First-principles data

| compound | case | theory | result |
|---|---|---|---|
| single-silanol-terminated (101) surface of α-cristobalite SiO2 with a hydroxyl density of 4.9 nm⁻² | etch step (*O)3Sn(OH) + HF(g) → (*O)3SnF + H2O(g) (HF replacing OH; Sn in place of the reacting Si atom), 1.63 nm² surface cell | r2SCAN+rVV10 | interatomic distance between the newly bonded Sn and F atoms in the product 1.90 Å |
| fluorine-passivated Si(100)-2×1 surface with one fluorine atom on each dimer atom | etch step (*Si)2SnF2 + F2(g) → (*Si)SnF3 + *SiF (F2 breaking the Sn-Si back bond; once the site has reacted with 1 F2; Sn in place of the reacting Si atom), 1.18 nm² surface cell | r2SCAN+rVV10 | interatomic distance between the newly bonded Sn and F atoms in the product 2.00 Å; interatomic distance between the newly bonded Si and F atoms in the product 1.67 Å |